First-principles data

| Compound | Symmetry | System | Theory | Seebeck coefficient with 10²¹ electrons per cm³ at 600 K from the bands alone [μV/K] | Conductivity mass with 10²¹ electrons per cm³ at 600 K [mₑ] | Complexity factor with 10²¹ electrons per cm³ at 600 K | Peak power factor with electrons at 600 K for 10 fs [μW/(cm K²)] | Peak power factor with electrons at 600 K for 10 fs along the best axis [μW/(cm K²)] | Ratio of the best axis's peak power factor with electrons at 600 K to the worst axis's at that doping |
|---|---|---|---|---|---|---|---|---|---|
| orpiment (As2S3) | P21/c, #14 | temperature: 600, bands: hse06, doping: 21 | Boltzmann transport at a constant relaxation time (r2SCAN's bands fitted to HSE06's, with spin-orbit coupling) | -123 | 2.00 | 1.3 | 23.7 | 25.4 | 1.2 |